- Li3MnPu2S6 (C2/m): r2SCAN DOS(E_F) (with SOC) 0.55 per eV per atom
- ZrRhPdAu (Pmmm): r2SCAN DOS(E_F) (with SOC) 0.14 per eV per atom